PET-OMat-S (machine-learned potential) run on Cd2HgBeS4 in Pmm2, orthorhombic (remark: without LO-TO splitting) finished: highest optical phonon frequency at Γ = 504 cm^-1
GGA-PBEsol run on MgAgBi in P4/nmm, tetragonal (remark: without LO-TO splitting) finished: highest optical phonon frequency at Γ = 186 cm^-1